Computed values

monoclinic SrPuO2Br (space group P21/m, #11)
functional: r2SCAN+U
formation energy: -3.07 eV/atom

tetragonal ErMn4Al8 (space group I4/mmm, #139)
functional: r²SCAN
formation energy: -0.37 eV/atom